Simulation summary

Compound & Space group & System & Method & Result \\
\hline
orthorhombic CoTe2 & Pnnm & (010) surface, 15.7 Å film & PBEsol & work function 4.81 eV \\
trigonal InScYN3 & P3m1, #156 & - & PET-OMAD-S (machine-learned potential) & volume 12.6 Å³/atom \\